Simulation summary

YHfNi [P4/nmm] was studied in DFT (r2SCAN), where its electronic density of states N(E_F) with SO coupling equals 0.96 per eV per atom and its E_coh (SOC) equals 5.21 eV atom⁻¹. SrTaGe3 [P63/mmc] was studied in DFT (r2SCAN), where its electronic density of states N(E_F) with SO coupling equals 0.24 per eV per atom.